Computed values

The reaction Mn(iPr-amd)2 → Mn(iPr-amd)* + iPr-amd* (Mn(iPr-amd)2 = bis(N,N'-diisopropylacetamidinato)manganese) on clean (100) surface of TiN (1.78 nm² periodic slab model) was studied in r2SCAN+rVV10 (remark: this method missed its lab check on barriers; from a constrained structure, not a true saddle), where its activation energy from the adsorbed state equals 1.09 eV and its E_TS − E(separated reactants) equals -1.48 eV.

The reaction Ir(MeCp)(chd) → Ir(MeCp)* + chd* (Ir(MeCp)(chd) = (1,3-cyclohexadiene)(methylcyclopentadienyl)iridium) on bare Ru(0001) (1.01 nm² cell) was studied in rev-vdW-DF2//r2SCAN+rVV10 (remark: r2SCAN+rVV10 missed its lab check on barriers; crowded by its periodic images; the adsorbed molecule has a nearly broken bond; the saddle covers only part of the step), where its activation energy from the adsorbed state equals 1.37 eV.

The reaction Ru(EtCp)* + H2 → RuH* + EtCpH on amorphous HfO2 with adsorbed O-Ru(EtCp)* (OH density 6.7 per nm²) from the reaction of Ru(EtCp)(dmpd) with O-H* that releases dimethylpentadiene (Hdmpd) (1.19 nm² periodic slab model) was studied in optB88-vdW//r2SCAN+rVV10 (remark: not checked against measurements; from a constrained structure, not a true saddle; one patch of a glass that a learned potential made; the reference surface relaxed to a lower form), where its activation energy from the adsorbed state equals 0.71 eV and its E_TS − E(separated reactants) equals 0.56 eV.

The reaction Hf(MeCp)2Me2 → C14H19Hf* + H* (by C-H scission; Hf(MeCp)2Me2 = dimethylbis(methylcyclopentadienyl)hafnium) at a full inhibitor layer of acetic acid (bound by AcOH → C2H3O2* + ½ H2; 7.4 per nm²), less one molecule per cell, on bare tungsten(110) (1.48 nm² periodic slab model) was studied in optB88-vdW//r2SCAN+rVV10 (remark: not checked against measurements; its electronic state is in doubt), where its activation energy from the adsorbed state equals 2.72 eV.

The reaction Si-H* + Hf(NEtMe)4 → Si-NEtMe* + HfH(NEtMe)3 (Hf(NEtMe)4 = tetrakis(ethylmethylamido)hafnium) on Si(110), with one H on each top Si atom (1.25 nm² cell) was studied in r2SCAN+rVV10 (remark: this method missed its lab check on barriers; crowded by its periodic images; from a constrained structure, not a true saddle), where its activation energy from the adsorbed state equals 1.42 eV.

The reaction Ru(C5H5)Et(CO)2* + H2 → RuHEt(CO)2* + CpH on amorphous Si3N4 with 4.3 NH2 and 4.3 NH per nm², carrying the product of RuCpEt(CO)2 → RuC9H10O2* (with new covalent bonds) (1.16 nm² periodic slab model) was studied in rev-vdW-DF2//r2SCAN+rVV10 (remark: not checked against measurements; its edge-sharing tetrahedra may be unusually reactive; one patch of a glass that a learned potential made; the reference surface relaxed to a lower form; the slab has a lower form), where its activation energy from the adsorbed state equals 1.77 eV, its E_TS − E(separated reactants) equals 1.69 eV, its reaction energy before product desorption, relative to the separated reactants equals 1.15 eV, its ΔE_rxn (separated reactants → separated products) equals 1.87 eV and its energy required to desorb the gaseous product equals 0.73 eV.

The reaction RuCp2 → Ru(C5H5)* + C5H5* (opening one of the surface's Si-O bonds; RuCp2 = bis(cyclopentadienyl)ruthenium) on amorphous SiO2 with 4.1 Si-CH3 per nm² (1.45 nm² cell) was studied in ωB97M-V//r2SCAN+rVV10 (remark: r2SCAN+rVV10 missed its lab check on barriers; may include the release of crowding strain; one patch of a glass that a learned potential made; the saddle may be that of another motion; the slab may have a lower form), where its activation energy from the adsorbed state equals 4.66 eV and its E_TS − E(separated reactants) equals 4.04 eV.

The reaction RuCp2 → Ru(C5H5)* + C5H5* (RuCp2 = bis(cyclopentadienyl)ruthenium) on Si0.5Ge0.5(100)-(2×1), with one H on each dimer atom (1.22 nm² cell) was studied in r2SCAN+rVV10 (remark: this method missed its lab check on barriers; a lower path may exist; one random arrangement of the alloy; other bonds change too; the saddle covers only part of the step), where its activation energy from the adsorbed state equals 3.05 eV and its E_TS − E(separated reactants) equals 2.47 eV.